First-principles data

hexagonal Co2 Ge1 Pd2 Si1 (space group P-6m2, #187) by GGA-PBE (remark: not the ground state; doubtful) -> energy of formation -0.17 eV per atom
MgSO4 (space group Cmcm) by MACE-MPA-0 (machine-learned potential) -> energy of formation -2.13 eV per atom [experimental value: formation enthalpy = -1284.9 kJ/mol (298 K)]
HgZn3Te4 (space group Cm) by DFT-LDA (remark: doubtful: it includes the strain energy of another functional's geometry) -> energy of formation -0.31 eV per atom
tetragonal Ba2 O6 Pb1 Zr1 (space group I4/m, #87) by GGA-PBEsol -> energy of formation -2.63 eV per atom
cubic Ag1 S3 (space group Im-3m, #229) by GGA-PBE -> energy of formation 0.30 eV per atom
cubic Co1 Ti2 (space group Fm-3m, #225) by GGA-PBE -> energy of formation -0.05 eV per atom
rhombohedral As1 Br1 Hg2 (space group R-3m, #166) by r²SCAN -> energy of formation -0.12 eV per atom
Mg5CuO6 (space group P2/m) by RPBE (remark: doubtful: it includes the strain energy of another functional's geometry) -> energy of formation -2.20 eV per atom
tetragonal Ge3 Mo1 Si3 W2 (space group I4mm, #107) by DFT-LDA (remark: doubtful: it includes the strain energy of another functional's geometry) -> energy of formation -0.27 eV per atom
TiWO5 (space group Pm) by GGA-PBE -> energy of formation -2.42 eV per atom
ScHfCo2 (space group Pm-3m) by GGA-PBE -> energy of formation -0.41 eV per atom
rhombohedral Cr3 F12 Li1 Rb2 (space group R-3m, #166) by PBE+U -> energy of formation -3.11 eV per atom
Si5C4Ge (space group Cm) by GGA-PBE -> energy of formation 0.18 eV per atom
rock-salt tin selenide by GGA-PBEsol -> energy of formation -0.45 eV per atom [experimental value: SnSe (Pnma): formation enthalpy = -88.7 kJ/mol]
rhombohedral C5 Hf2 Si4 (space group R-3m, #166) by r²SCAN (remark: doubtful: it includes the strain energy of another functional's geometry) -> energy of formation -0.27 eV per atom
monoclinic S2 Sn1 Te2 W1 (space group Cm, #8) by rev-vdW-DF2 (remark: doubtful: it includes the strain energy of another functional's geometry) -> energy of formation -0.21 eV per atom